Calculated properties

With PET-OMat-S (machine-learned potential), we obtain for the (110) surface of La2Ni (space group C2/m) (3.5 Å film) a surface energy per unit area of 0.85 J m⁻².
With LDA, we obtain for the (1 0 0) facet of hafnium molybdenum nitride (HfMoN) (space group P4/nmm) (film 9.5 angstroms in thickness) (remark: doubtful: it includes the strain energy of another functional's geometry) a surface energy per unit area of 3.42 J m⁻².
Calculations on the (0 0 1) facet of LaIn$_3$Bi$_2$ intermetallic (space group C2/c) (film 4.6 angstroms in thickness) with PET-OMat-S (machine-learned potential) yield a surface energy per unit area of 0.42 J m⁻².
With PET-OMat-S (machine-learned potential), we obtain for the (110) surface of La2PdGa (space group P4/mmm) (10.3 Å film) a surface energy per unit area of 0.66 J m⁻².
With LDA, we obtain for the uranium monosilicide(0 1 0) surface (space group Pnma) (film 7.0 angstroms in thickness) (remark: doubtful: it includes the strain energy of another functional's geometry) a surface energy per unit area of 1.48 J m⁻².
Calculations on the (100) surface of Sr2TaO4 (space group I4/mmm) (10.0 Å film) with r²SCAN yield a surface energy per unit area of 1.04 J m⁻².
Calculations on the F2 O2 Rb1(1 0 0) surface (space group C2/m) (film 13.3 angstroms in thickness) with PBEsol yield a surface energy per unit area of -0.03 J m⁻².
Calculations on the (0 1 0) facet of yttrium scandium oxide (YScO$_4$) (space group Cm) (film 3.5 angstroms in thickness) with r²SCAN yield a surface energy per unit area of 1.25 J m⁻².
Calculations on the (10-10) surface of Y6MoSb2 (space group P-62m) (7.0 Å film) with LDA (remark: doubtful: it includes the strain energy of another functional's geometry) yield a surface energy per unit area of 1.01 J m⁻².
With MS-PBEl, we obtain for the (1 0 0) facet of Pt$_2$CuGa intermetallic (space group I4/mmm) (film 7.9 angstroms in thickness) (remark: doubtful: it includes the strain energy of another functional's geometry) a surface energy per unit area of 1.84 J m⁻².
With SevenNet-0 (machine-learned potential), we obtain for the (0001) facet of Co$_2$CuSn$_4$ intermetallic (space group R$\bar{3}$m) (film 8.7 angstroms in thickness) a surface energy per unit area of 0.65 J m⁻².
With HSEsol, we obtain for the (10-10) surface of Mg2Tl (space group P-62m) (21.1 Å film) (remark: doubtful: it includes the strain energy of another functional's geometry) a surface energy per unit area of 0.71 J m⁻².